MgSe in No. 160 by DFT-r2SCAN (remark: doubtful: two programs disagree under PBEsol) → lowest Γ-point phonon frequency excluding acoustic modes (imaginary reported as negative) 53.04 cm-1
ScGaN2 in Cm, +1% uniaxial strain along [010] by DFT-r2SCAN (remark: without LO-TO splitting) → ω_max(Γ) 703 cm-1
Br3Te in No. 8, under 1 GPa by PET-OMat-S+D3(BJ) (machine-learned potential) → average volume per atom 31.3 Å³/atom
NbCrCo in Imma by r2SCAN+rVV10 → average volume per atom 12.9 Å³/atom
As2LaTi in No. 166 by DFT-PBEsol → ΔEf -1.16 eV per atom
CuTi in No. 47, with the lattice vectors of TiIr by DFT-r2SCAN → net magnetization 0.57 Bohr magnetons per atom
AlPSSe3 in No. 1 by DFT-r2SCAN → compression modulus 24 GPa
Al2In3N2P3 in No. 160 by r2SCAN+D4 → calculated VBM–CBM gap 0.00 eV